Computed values

beta-Si3N4, erbium dopant on a silicon site; DFT-r2SCAN; nearest-neighbor Er-N distance (charge state 0) 2.17 Å; displacement of Er from the lattice site in charge state 0 2.09 Å; nearest-neighbor Er-N distance (charge state -1) 2.08 Å; displacement of Er from the lattice site in charge state -1 0.18 Å
monoclinic ordered Ga0.125Al0.875N (Cm), erbium dopant on a gallium site, an ordered alloy; DD-RSH-CAM; nearest-neighbor Er-N distance (charge state +1) 2.13 Å; displacement of Er from the lattice site in charge state +1 0.16 Å; nearest-neighbor Er-N distance (charge state 0) 2.14 Å; displacement of Er from the lattice site in charge state 0 0.06 Å
wurtzite AlN (P6_3mc), erbium dopant on an aluminum site; DFT-HSE06 (remark: this charge state isn't settled); nearest-neighbor Er-N distance (charge state 0) 2.15 Å; displacement of Er from the lattice site in charge state 0 0.06 Å